DFT results

* a-In-Zn-O (cation ratio In:Zn = 1:1), O atom (bonded to 3 In; 2.42 Å from the defect) at an O vacancy holding two H (charge 0; as two H on metals; the missing O was bonded to 4 In; nearest metals In at 2.1 Å, In at 2.2 Å, In at 2.2 Å, In at 2.3 Å and Zn at 3.5 Å): HSE06 on r2SCAN geometries (remark: such values missed their lab check; a learned potential made the glass) quadrupole coupling C_Q of ¹⁷O 5.89 MHz
* wurtzite Al0.83Sc0.17N with Gd on 12.5% of the cation sites, stress-free, one quasi-random Al34Sc8Gd6N48 cell, lowest unconstrained path found for polarization reversal in 48 formula units: r2SCAN (remark: not checked against measurements) switching barrier 38.4 meV per formula unit